Computed values

crystal  symmetry  case  theory  calculated bandgap [eV]  expt.
BeCdO2  Pmn2_1  -  HISS+SOC  3.74  -
Ga5PAs4  Imm2  on the lattice of In5PAs4  DFT-LDA  0.00  unstrained GaP0.2As0.8 (alloy, F-43m): band gap = 1.65 eV (300 K, direct, electroreflectance)